{"compound": "LiBe2BO4", "space_group": "I-42m", "system": "(102) facet", "method": "r2SCAN", "surface formation energy [J m⁻²]": 1.30}
{"compound": "Ni3P", "space_group": "P-3c1", "system": "gap: HSE06", "method": "Meep, on r2SCAN", "mask-induced best-focus difference between two pitches [nm]": 6.3, "dense-line contrast of the mask [%]": 99.1}